SrSiAs2 (I-42d) by PET-OMat-S (machine-learned potential) → formation energy -0.6 eV per atom
Cs2LaBiS4 (P2/m) by PET-OMat-S (machine-learned potential) → formation energy -1.3 eV per atom
Na4Ni5Pd (Cm) by PET-OMat-S (machine-learned potential) → formation energy 0.3 eV per atom
In2Al2PBi3 (P3m1) by r²SCAN → formation energy -0.1 eV per atom